{"compound": "B2 AlCo", "method": "AM05", "heat of formation [eV per atom]": -0.63, "experiment": "formation enthalpy = -26.4 kcal/mol (298 K)"}
{"compound": "AlLi2Ti", "space_group": "Fm-3m, cubic", "method": "PBE", "C44 [GPa]": 72.46, "Hill-averaged Poisson ratio": 0.190, "isotropic aggregate VP [km s⁻¹]": 6.949, "aggregate shear-wave velocity VS [km s⁻¹]": 4.299, "Debye temperature from elastic constants [K]": 573.9}
{"compound": "AlInN3Sc", "space_group": "P3m1, trigonal", "system": "(0001) plane strained biaxially by +1%, remaining dimensions unchanged", "method": "WC", "energy difference ΔE with respect to the unstrained lattice [meV/atom]": 3.269, "direction-averaged in-plane stress σip (positive for tension) [GPa]": 5.120}
{"compound": "GeN2SSr6", "space_group": "P4/mmm, tetragonal", "method": "PBEsol", "heat of formation [eV per atom]": -0.86}